DFT results

1. Ir(111), with a quarter layer of O in fcc hollows (2×2), surface Ir atom (bonded to 9 Ir, and to Al of the adsorbate; 1.3 Å below the adsorbate-free surface's top heavy atom) beside reacted AlMe2Cl (split into CH3AlCl (on Ir and O) and CH3 (on O)), coverage 0.98 per nm²: r²SCAN ΔSCF on r²SCAN+rVV10 geometries (remark: its lab check passed, but had no case like this; other products may be lower) binding energy of the Ir 4f7/2 photoemission line (zero at the Fermi level, calibrated using one measured line) 60.43 eV, XPS chemical shift of Ir 4f7/2 from the substrate component -0.38 eV, initial-state component of the Ir 4f7/2 binding energy shift with respect to the substrate line -0.49 eV, final-state term of ΔE$_B$(Ir 4f7/2) relative to the substrate peak 0.11 eV